| compound | case | method | remark | result |
|---|---|---|---|---|
| vacuum-separated ZrO$_{2}$ (011) slab containing 8 cation layers and constructed from the monoclinic structure (space group P21/c) | 38 Å² surface cell, 1 H$_{2}$O added to each of the top and bottom faces | r²SCAN+rVV10 | not checked against measurements | formation energy relative to monoclinic P21/c bulk and gas-phase H$_{2}$O at 0 K 256.3 meV per cation |
| substrate-free Hf$_{0.5}$Zr$_{0.5}$O$_{2}$ film 6 cation layers thick, cut parallel to the (110) plane of the tetragonal P42/nmc crystal | indices in the a, b, c = 3.6, 3.6, 5.2 Å setting, Hf/Zr alternating plane by plane, after adsorption of 3 H$_{2}$O per side per 26 Å² cell | one-shot HSE06 on r²SCAN+rVV10 orbitals and geometries | not checked against measurements | formation energy relative to monoclinic P21/c bulk and gas-phase H$_{2}$O at 0 K 23.1 meV per cation; bulk energy of the parent phase with respect to monoclinic P21/c bulk 125.9 meV per cation |
| vacuum-separated HfO$_{2}$ (010) slab containing 6 cation layers and constructed from the monoclinic structure (space group P21/c) | 26 Å² surface cell, 2 H$_{2}$O added to each of the top and bottom faces | one-shot HSE06 on r²SCAN+rVV10 orbitals and geometries | not checked against measurements | formation energy relative to monoclinic P21/c bulk and gas-phase H$_{2}$O at 0 K -29.6 meV per cation |